formula; symmetry; system; theory; remark; result
(11-20)-oriented BaRuPtO6 surface; P312; t_film = 5.3 Å; HSE06 hybrid DFT; -; magnetic moment 0.00 μB/atom
HfNb2AlC2; P63/mmc; neutral O_i, 48-atom cell, μ_i = μ_i(pure element); DFT (PBEsol); -; formation enthalpy -2.35 eV
ZnS (zinc monosulfide); Cm; Co_Zn (site 2 of 5), 1 out of 15; SevenNet-0 (machine-learned potential); -; substitution energy 1.61 eV
UCu2As2; P-3m1; neutral Cu vacancy, 30-atom cell, from the pure elements; r2SCAN meta-GGA; doubtful: it includes the strain energy of another functional's geometry; formation enthalpy 0.88 eV
Co4Pt4Ni5Rh; Pm; -; r2SCAN meta-GGA; doubtful: it includes the strain energy of another functional's geometry; ΔE_mix vs. R3m Co2Pt2Ni3 and R3m Co2Pt2Rh3 -7.47 meV per atom
BaV2F6; P-31m; (10-11) surface, 14.3 Å film; r2SCAN meta-GGA; not the ground state; magnetic moment 0.67 μB/atom
Hf5Zn3; P4/mmm; -; DFT (PBEsol); without LO-TO splitting; highest optical phonon frequency at Γ 178 1/cm
Mn3RhN; P-4m2; Co_Rh, 1 out of 8; DFT (PBEsol); -; "density of states within about 0.4 eV of the Fermi energy 0.785 states/eV per atom; total spin magnetic moment of the cell 0.094 Bohr magnetons; largest local magnetic moment (spin contribution) 2.277 Bohr magnetons"
(010)-oriented Cd3Se2Te surface; Cc; t_film = 7.6 Å; HISS; -; calculated direct band gap 2.432 eV
LaNiBi; F-43m; -; r2SCAN+rVV10; -; CBM effective mass 0.52 m0
Pt5S4Se6; P-3m1; neutral Se_Pt (site 1 of 3), 45-atom cell, μ_i = μ_i(pure element); HSE06+D3(BJ); doubtful: it includes the strain energy of another functional's geometry; formation enthalpy 2.05 eV
RuPt14Pd; P4/mmm; neutral V_Pt (site 2 of 5), 32-atom cell, μ_i = μ_i(pure element); HSE06 hybrid DFT; doubtful: it includes the strain energy of another functional's geometry; formation enthalpy 1.30 eV